Crystal & System & Functional & Core-level Mo 3d5/2 binding energy (from the Fermi level, calibrated to one measured line) [eV] & Core-level Mo 3d5/2 binding-energy shift (relative to the substrate's own line) [eV] & Initial-state part of the Mo 3d5/2 shift (relative to the substrate's own line) [eV] & Final-state (screening) part of the Mo 3d5/2 shift (relative to the substrate's own line) [eV] \\
\hline
bare Mo(110) slab & surface Mo atom (bonded to 10 Mo, and to C of the adsorbate; 0.1 Å above the adsorbate-free surface's top heavy atom) beside intact adsorbed HCHO, adsorption density 0.89 nm⁻² & r2SCAN ΔSCF on r2SCAN+rVV10 geometries & 227.78 & -0.12 & 0.00 & -0.12 \\